Simulation summary

PBE gives the (11-20) La₂CCl surface in R-3m (3.8 Å thick layer) an electron work function of 0.70 eV.